Calculated properties

According to r²SCAN, a Ga atom (bonded to 4 O; 3.06 Å from the defect) at interstitial H (charge -1; as a hydroxyl; nearest metals Zn at 2.5 Å, Ga at 2.7 Å, Ga at 2.8 Å, Zn at 2.8 Å and In at 2.9 Å) in amorphous InGaZnO4 (cooled at 3 K/ps) (remark: such values missed their lab check; a learned potential made the glass; metals trap two of the electrons, and in HSE06 such forms are almost never as stable as charge +1; the sign means little, as η is near 1) has a quadrupole interaction constant C_Q of the ⁷¹Ga nucleus of -15.0 MHz and a quadrupolar asymmetry parameter ηQ of 0.96.